Simulation summary

a bilayer of α-In2Se3-type Ga2Te3 (fourfold side down) on α-In2Se3-type Ga2Te3 (fourfold side up) midway between AcBbA BcCaB and AcBbA CaAbC stacking (stacking order: bottom → top, anions: uppercase) was studied in rev-vdW-DF2 (remark: not checked against measurements; rough, as the gap is nearly or fully closed; a layer's own planes slip at some shifts, so it may keep its form only by symmetry; sensitive to the choice of valence shells), where its energy relative to AcBbA BcCaB stacking equals 21.23 meV per unit cell and its interlayer spacing between the facing atomic planes equals 3.548 Å.